First-principles data

Crystal	Case	Functional	Remark	²H C_Q [MHz]	Asymmetry parameter of the nuclear quadrupole interaction
amorphous InGaZnO4 of low density (4.75 g/cm³)	H atom (neighbours Ga at 1.64 Å (which has 3 O), In at 1.97 Å (4 O); nearest O at 2.59 and 2.71 Å) at an O vacancy holding two H (charge +2; as one H on metal and a hydroxyl; the missing O was bonded to 2 In and 1 Ga; nearest metals Ga at 1.7 Å, In at 2.0 Å, In at 2.4 Å, Ga at 3.3 Å and Zn at 3.8 Å)	DFT (r2SCAN)	such values missed their lab check, which had only other elements; a learned potential made the glass	0.082	0.02
amorphous ternary oxide containing indium and zinc in a mole ratio of 1 to 1	H atom (of a hydroxyl; nearest O at 0.976 and 2.06 Å; its O has Zn at 1.96 Å (which has 5 O), Zn at 2.05 Å (4 O), In at 2.25 Å (5 O)) at interstitial H (charge +1; as a hydroxyl; nearest metals Zn at 2.3 Å, Zn at 2.5 Å, In at 2.7 Å, Zn at 2.7 Å and In at 2.9 Å)	DFT (r2SCAN)	such values missed their lab check, which had only other elements; a learned potential made the glass; includes a lasting rearrangement of the glass	0.265	0.02
non-crystalline In–Ga–Zn oxide with [In]:[Ga]:[Zn] = 5:1:3	H atom (neighbours Zn at 1.65 Å (which has 3 O), In at 1.84 Å (4 O); nearest O at 2.59 and 2.67 Å) at interstitial H (charge -1; as H on metal; nearest metals Zn at 1.7 Å, In at 1.8 Å, Zn at 2.6 Å, Zn at 3.1 Å and Ga at 3.2 Å)	DFT (r2SCAN)	such values missed their lab check, which had only other elements; a learned potential made the glass; usually not the lowest form at this charge	0.064	0.48
non-crystalline In–Ga–Zn oxide with [In]:[Ga]:[Zn] = 1:1:2	H atom (neighbours Zn at 1.65 Å (which has 3 O), In at 1.90 Å (4 O); nearest O at 2.77 and 2.78 Å) at an O vacancy holding one H (charge +1; as H on metal; the missing O was bonded to 1 In and 3 Zn; nearest metals Zn at 1.8 Å, In at 2.1 Å, Zn at 2.3 Å, Zn at 2.5 Å and Zn at 3.6 Å)	HSE06 on r2SCAN geometries	such values missed their lab check, which had only other elements; a learned potential made the glass	0.056	0.52
amorphous ternary oxide containing indium and zinc in a mole ratio of 1 to 5	H atom (neighbours Zn at 1.71 Å (which has 3 O), Zn at 1.76 Å (3 O); nearest O at 2.90 and 2.98 Å) at an O vacancy holding one H (charge -1; as H on metal; the missing O was bonded to 4 Zn; nearest metals Zn at 1.8 Å, Zn at 1.9 Å, Zn at 2.4 Å, Zn at 2.6 Å and Zn at 3.2 Å)	HSE06 on r2SCAN geometries	such values missed their lab check, which had only other elements; a learned potential made the glass; it may ionize in a larger cell; metals trap two of the electrons, and in HSE06 such forms are almost never as stable as charge +1	0.052	0.51
amorphous In-Ga-Zn oxide (In:Ga:Zn = 3:1:1)	H atom (of a hydroxyl; nearest O at 0.980 and 1.94 Å; its O has In at 2.16 Å (which has 5 O), In at 2.27 Å (6 O)) at interstitial H (charge -1; as a hydroxyl; nearest metals In at 2.7 Å, In at 2.7 Å, In at 2.9 Å, In at 3.0 Å and Ga at 3.0 Å)	LAK on r2SCAN geometries	such values missed their lab check, which had only other elements; a learned potential made the glass; metals trap two of the electrons, and in HSE06 such forms are almost never as stable as charge +1	0.250	0.01
non-crystalline In–Ga–Zn oxide with [In]:[Ga]:[Zn] = 10:1:1	H atom (neighbours In at 1.93 Å (which has 4 O), In at 1.97 Å (4 O); nearest O at 2.88 and 2.90 Å) at an O vacancy holding two H (charge +2; as one H on metal and a hydroxyl; the missing O was bonded to 3 In and 1 Zn; nearest metals In at 1.9 Å, In at 2.3 Å, Zn at 2.6 Å, In at 2.8 Å and In at 3.4 Å)	DFT (r2SCAN)	such values missed their lab check, which had only other elements; a learned potential made the glass	0.051	0.15
amorphous ternary oxide containing indium and gallium in a mole ratio of 3 to 1	H atom (neighbours In at 1.73 Å (which has 5 O), In at 2.09 Å (5 O); nearest O at 2.39 and 2.69 Å) at an O vacancy holding one H (charge +1; as H on metal; the missing O was bonded to 4 In; nearest metals In at 2.1 Å, In at 2.2 Å, In at 2.3 Å, In at 3.0 Å and Ga at 3.3 Å)	DFT (r2SCAN)	such values missed their lab check, which had only other elements; a learned potential made the glass	0.059	0.49
non-crystalline In–Ga–Zn oxide with [In]:[Ga]:[Zn] = 3:1:2	H atom (neighbours In at 1.81 Å (which has 4 O), In at 2.28 Å (5 O), In at 2.43 Å (5 O); nearest O at 2.48 and 2.73 Å) at an O vacancy holding two H (charge +2; as one H on metal and a hydroxyl; the missing O was bonded to 4 In; nearest metals In at 2.0 Å, In at 2.2 Å, In at 2.3 Å, In at 2.5 Å and Ga at 3.5 Å)	DFT (r2SCAN)	such values missed their lab check, which had only other elements; a learned potential made the glass; includes a lasting rearrangement of the glass	0.045	0.20
amorphous In-Ga oxide (In:Ga = 1:2)	H atom (of a hydroxyl; nearest O at 0.991 and 1.75 Å; its O has In at 2.17 Å (which has 5 O), In at 2.23 Å (6 O)) at interstitial H (charge -1; as a hydroxyl; nearest metals In at 2.6 Å, In at 2.8 Å, Ga at 2.9 Å, Ga at 3.0 Å and Ga at 3.4 Å)	LAK on r2SCAN geometries	such values missed their lab check, which had only other elements; a learned potential made the glass; metals trap two of the electrons, and in HSE06 such forms are almost never as stable as charge +1	0.218	0.06
amorphous In-Ga oxide (In:Ga = 1:1)	H atom (neighbours Ga at 1.69 Å (which has 4 O), In at 2.03 Å (5 O); nearest O at 2.48 and 2.48 Å) at interstitial H (charge -1; as H on metal; nearest metals Ga at 1.7 Å, In at 2.0 Å, In at 2.7 Å, Ga at 3.0 Å and In at 3.6 Å)	LAK on r2SCAN geometries	such values missed their lab check, which had only other elements; a learned potential made the glass; usually not the lowest form at this charge	0.074	0.18
non-crystalline In–Ga–Zn oxide with [In]:[Ga]:[Zn] = 1:2:1	H atom (neighbours Ga at 1.58 Å (which has 3 O); nearest O at 2.49 and 2.67 Å) at an O vacancy holding one H (charge -1; as H on metal; the missing O was bonded to 1 In and 2 Ga; nearest metals Ga at 1.9 Å, In at 2.5 Å, Ga at 2.7 Å, In at 3.0 Å and In at 3.6 Å)	DFT (r2SCAN)	such values missed their lab check, which had only other elements; a learned potential made the glass; metals trap two of the electrons, and in HSE06 such forms are almost never as stable as charge +1; includes a lasting rearrangement of the glass	0.068	0.03